Q: What does HSE06 ΔSCF on r2SCAN+rVV10 geometries give for a surface Si atom (bonded to 3 N and H; 0.4 Å below the adsorbate-free surface's top heavy atom; one of 3 alike) beside intact adsorbed trisilylamine on clean β-Si3N4(0001) surface (at a coverage of 0.67/nm²) (remark: its lab check passed, but had no case like this; the surface is metastable, as it has a lower form; at best metastable, as a reacted form is lower)?
A: The Si 2p3/2 binding energy (referenced to the vacuum level of the adsorbate-free surface, calibrated to one measured line) is 107.08 eV and the binding energy offset of the silicon 2p3/2 photoemission peak from the substrate's own peak is 0.27 eV.

Task: estimate the PBEsol ΔSCF on r2SCAN+rVV10 geometries result for a Si atom (in SiH3; bonded to 3 H, and to Ge of the surface) of reacted Si2H6 (split into ClH3Si (with Cl from the slab, with no bond to the surface) and SiH3 (on Ge)) on Si0.5Ge0.5(100)-(2×1), with one Cl on each dimer atom (coverage 0.82 per nm²) (remark: its lab check passed, but had no case like this; one random arrangement of the alloy; other products may be lower).
Answer: Si 2p3/2 binding energy (referenced to the vacuum level of the adsorbate-free surface, calibrated to one measured line) 105.48 eV and binding energy offset of the silicon 2p3/2 photoemission peak from the substrate's own peak 0.11 eV

Task: estimate the r2SCAN ΔSCF on r2SCAN+rVV10 geometries result for a surface Si atom (bonded to 3 Si, and to F of the adsorbate; level with the adsorbate-free surface's top heavy atom) beside reacted NF3 (split into F2HN (with H from the slab, with no bond to the surface) and F (on Si)) on Si(110), with one H on each top Si atom (coverage 0.80 per nm²) (remark: other products may be lower).
Answer: Si 2p3/2 binding energy (referenced to the vacuum level of the adsorbate-free surface, calibrated to one measured line) 105.13 eV, binding energy offset of the silicon 2p3/2 photoemission peak from the substrate's own peak 1.24 eV, initial-state term of ΔE_B(Si 2p3/2) relative to the substrate line 0.80 eV and final-state contribution to the Si 2p3/2 core-level shift relative to the substrate peak 0.44 eV

Q: What does r2SCAN ΔSCF on r2SCAN+rVV10 geometries give for a Si atom (in ClH3NSi; bonded to H, N and Cl, and to O of the surface) of the adsorbed product of the step O-SiHCl2* + NH3 → O-SiHCl(NH2)* + HCl (earlier: SiHCl3 binds at O-H and loses Cl as HCl) on (101)-oriented α-cristobalite SiO2 with a single-silanol surface concentration of 4.9 × 10¹⁴ cm⁻² (at a coverage of 0.61/nm²) (remark: its lab check passed, but had no case like this; the product may have lower forms)?
A: The Si 2p3/2 binding energy (referenced to the vacuum level of the adsorbate-free surface, calibrated to one measured line) is 108.45 eV, the binding energy offset of the silicon 2p3/2 photoemission peak from the substrate's own peak is -0.19 eV, the initial-state term of ΔE_B(Si 2p3/2) relative to the substrate line is -0.13 eV and the final-state contribution to the Si 2p3/2 core-level shift relative to the substrate peak is -0.06 eV.

Q: What does r2SCAN ΔSCF on r2SCAN+rVV10 geometries give for a surface Si atom (bonded to 3 Si and 4 Ti, and to C of the adsorbate; level with the adsorbate-free surface's top heavy atom) beside intact adsorbed HCHO on TiSi2(001) (Strukturbericht C54, clean surface) (at a coverage of 0.64/nm²) (remark: its lab check passed, but had no case like this; the thin slab distorts; the surface is metastable, as it has a lower form)?
A: The Si 2p3/2 BE (vs. E_F, one-point calibration to experiment) is 99.29 eV, the binding energy offset of the silicon 2p3/2 photoemission peak from the substrate's own peak is 0.32 eV, the initial-state term of ΔE_B(Si 2p3/2) relative to the substrate line is 0.28 eV and the final-state contribution to the Si 2p3/2 core-level shift relative to the substrate peak is 0.04 eV.